First-principles data

According to r2SCAN+U, Ca2Mn3O8 (space group C2/m) (at 600 K) has a phonon frequency below which 50% of the heat is carried for a grain size of 100 nm of 111 cm-1 and a phonon frequency below which 90% of the heat is carried for a grain size of 100 nm of 282 cm-1.
According to r²SCAN, Ce3AgGeS7 (space group P63) (at 600 K) has a phonon frequency below which 50% of the heat is carried for a grain size of 100 nm of 43 cm-1 and a phonon frequency below which 90% of the heat is carried for a grain size of 100 nm of 93 cm-1.
At the r²SCAN level, Cu2CdSiSe4 (space group I-42m) (at 300 K) shows a phonon frequency below which 50% of the heat is carried for a grain size of 100 nm of 37 cm-1 and a phonon frequency below which 90% of the heat is carried for a grain size of 100 nm of 78 cm-1.
At the r²SCAN level, KNaReH9 (space group Pnma) (at 300 K) shows a phonon frequency below which 50% of the heat is carried for a grain size of 100 nm of 42 cm-1 and a phonon frequency below which 90% of the heat is carried for a grain size of 100 nm of 73 cm-1.
According to r²SCAN, Mg4B6O12S (space group I-43m) (at 600 K) has a phonon frequency below which 50% of the heat is carried for a grain size of 100 nm of 123 cm-1 and a phonon frequency below which 90% of the heat is carried for a grain size of 100 nm of 583 cm-1.
According to r2SCAN+U, SrCo3(P2O7)2 (space group P21/c) (at 300 K) has a phonon frequency below which 50% of the heat is carried for a grain size of 100 nm of 67 cm-1 and a phonon frequency below which 90% of the heat is carried for a grain size of 100 nm of 193 cm-1.
At the r²SCAN level, Y3Au3Sb4 (space group I-43d) (at 600 K) shows a phonon frequency below which 50% of the heat is carried for a grain size of 100 nm of 29 cm-1 and a phonon frequency below which 90% of the heat is carried for a grain size of 100 nm of 72 cm-1.
According to r2SCAN+rVV10, SrMg2Sb2 (space group P-3m1) (at 600 K) has a phonon frequency below which 50% of the heat is carried for a grain size of 100 nm of 65 cm-1 and a phonon frequency below which 90% of the heat is carried for a grain size of 100 nm of 99 cm-1.
At the r²SCAN level, PtSnO4 (space group I41md) (at 600 K) shows a phonon frequency below which 50% of the heat is carried for a grain size of 100 nm of 100 cm-1 and a phonon frequency below which 90% of the heat is carried for a grain size of 100 nm of 202 cm-1.
According to r2SCAN+U, Mg3NiO4 (space group Pm-3m) (at 600 K) has a phonon frequency below which 50% of the heat is carried for a grain size of 100 nm of 179 cm-1 and a phonon frequency below which 90% of the heat is carried for a grain size of 100 nm of 410 cm-1.
According to r²SCAN, YMgCrS4 (space group Imma) (at 600 K) has a phonon frequency below which 50% of the heat is carried for a grain size of 100 nm of 59 cm-1 and a phonon frequency below which 90% of the heat is carried for a grain size of 100 nm of 185 cm-1.
At the r²SCAN level, Na3AgS2 (space group Ibam) (at 300 K) shows a phonon frequency below which 50% of the heat is carried for a grain size of 100 nm of 48 cm-1 and a phonon frequency below which 90% of the heat is carried for a grain size of 100 nm of 175 cm-1.